Q: What does r2SCAN+rVV10 give for the band of the Si-O stretch of OH bonded to Si and Ta (mixed with the Si-O stretch of OH bonded to Si; one mode per cell) at the reacting site before the step Ta-O-H* + HfCl4 → Ta-O-HfCl3* + HCl (earlier: TaCl5 binds at O-H and loses Cl as HCl, then H2O replaces the grafted group's Cl with OH, releasing HCl (four times)) on OH-terminated α-cristobalite SiO2(101) with 4.9 single Si-OH groups per nm² (cell area 1.6 nm²) (remark: such values missed their lab check in r2SCAN+rVV10)?
A: The harmonic wavenumber is 891 cm-1.